DFT results

(100) SnS₂O₆F₂ surface (P2₁/c), O (out of SnO) termination above Sn (out of SnO) and O, from the bulk band edges / HSE06 / electron affinity: 1.79 eV
(201̄) Ru₂Sr₂Ge₂N surface (C2/m), Ge termination above Ru / r²SCAN / outer atoms move out from slab middle (Ge): 0.19 Å
(101) Ba₂As surface (I4/mmm), half a layer of Ba termination above Ba and As / r2SCAN+rVV10 / surface energy: 0.48 J/m²
wurtzite GaN (P6₃mc), complex formed by an As dopant on a N site and an interstitial F atom / HSE06 (remark: As_N–F_i can rearrange into a lower defect) / metastable transition level above valence band (0/-1): 1.42 eV / metastable transition level below conduction band (0/-1): 1.78 eV
smirnite (Bi₂O₅Te), paired Bi-on-Te and Te-on-Bi antisites, charge: 0 / r2SCAN+rVV10 / energy to exchange two nearby atoms: 0.74 eV
(110) orthorhombic BeSiN₂ surface, BeN termination above BeN and SiN / r²SCAN / filled surface states above valence top: 1.59 eV / empty surface states below conduction bottom: 2.34 eV / tensile surface stress averaged over directions: -2.1 N/m
low quartz (SiO₂), P dopant on a Si site / PBE0 / transition level above valence band (+1/-1): 6.42 eV
minyulite (KAl₂(PO₄)₂(OH)·4H₂O) / r2SCAN+rVV10 / volume: 9.1 Å³ per atom
CaSnB₂O₆ (R3̄), missing O atom, in the growth that favours it most / r2SCAN with HSE06 band edges (remark: further charges may be stable) / formation energy with Fermi level in mid gap: 2.32 eV
Ruddlesden–Popper Sn₂Ba₃O₇, missing Sn atom, in the growth that favours it most / r2SCAN with HSE06 band edges / formation energy with Fermi level at valence band top (charge -2): 9.21 eV / formation energy with Fermi level at valence band top (charge -3): 10.71 eV / formation energy with Fermi level at valence band top (charge -4): 12.95 eV
Y₃LuO₆ (C2), missing Lu atom, site 2a at 0 0.5 0, in the growth that favours it most / r2SCAN with HSE06 band edges / formation energy with Fermi level in mid gap: 2.66 eV
(0001) BiSb₃Te₆ surface (R3m), Te termination above Bi, from the bulk band edges / r2SCAN+rVV10 / ionization energy: 4.86 eV
HgCd2Se2S (Cmc21), In on Cd's site / r2SCAN+rVV10 with HSE06 band edges / transition level above valence band (+1/0): 1.19 eV / transition level below conduction band (+1/0): 0.01 eV
ordered GeSe₀.₅S₀.₅ (P2₁/m), F dopant on a S site / r2SCAN+rVV10 with HSE06 band edges (remark: further charges may be stable) / zero phonon line (hole capture at charge -1): 0.83 eV / relaxation energy (hole capture at charge -1): 0.29 eV / mean phonon energy (hole capture at charge -1): 18 meV / lower bound on the Huang Rhys factor (hole capture at charge -1): 16.4 / classical barrier to nonradiative capture (hole capture at charge -1): 0.25 eV / emission peak if radiative (hole capture at charge -1): 0.54 eV
ZrO2 (Pca21), Li on Zr's site / r2SCAN with HSE06 band edges (remark: further charges may be stable) / transition level above valence band (+1/0): 0.95 eV / transition level below conduction band (+1/0): 4.54 eV / transition level above valence band (0/-1): 1.12 eV / transition level below conduction band (0/-1): 4.37 eV / transition level above valence band (-1/-3): 1.61 eV / transition level below conduction band (-1/-3): 3.89 eV
brannerite-type V₂MgO₆ (C2/m), missing Mg atom / r2SCAN with HSE06 band edges / unpaired electrons (charge +4): 0.00 / unpaired electrons (charge +3): 1 / unpaired electrons (charge +2): 2 / unpaired electrons (charge +1): 1 / unpaired electrons (charge 0): 0.00 / unpaired electrons (charge -2): 0.00
Ti₄BaO₉ (Pmmn), C dopant on an O site, site 2b at 0.25 0.75 0.16 / r2SCAN with HSE06 band edges (remark: further charges may be stable) / zero phonon line (hole capture at charge -2): 2.87 eV / relaxation energy (hole capture at charge -2): 0.81 eV / mean phonon energy (hole capture at charge -2): 74 meV / lower bound on the Huang Rhys factor (hole capture at charge -2): 10.9 / classical barrier to nonradiative capture (hole capture at charge -2): 1.32 eV / emission peak if radiative (hole capture at charge -2): 2.06 eV
Ti₄Lu₂O₁₁ (C2/c), Lu-on-Ti antisite, site 8f at 0.03 0.48 0.4, in the growth that favours it most / r2SCAN with HSE06 band edges (remark: further charges may be stable) / formation energy with Fermi level in mid gap: 1.16 eV
(101̄) AgYBaO₃ surface (P2₁/m), O termination above YO, from the bulk band edges / HSE06 / ionization energy: 4.70 eV
NdMnGeH (P4/nmm), (001) surface, ending in Nd over Ge / r²SCAN / work function: 2.58 eV
VNbO₅ (Pnma) / r²SCAN / volume: 16.5 Å³ per atom
(110) AlLa₃O surface (Pm3̄m), 2 La termination above LaAlO / r2SCAN+rVV10 / work function: 2.80 eV
(110) AlCuGeS₄ surface (I4̄), half a layer of GeS₂ termination above CuAlS₂, from the bulk band edges / r²SCAN / ionization energy: 6.10 eV
NiₓMg₁₋ₓTiO₃ (x = 0.25) (R3̄), random substitutional alloy / r2SCAN+U / formation energy: -3.06 eV per atom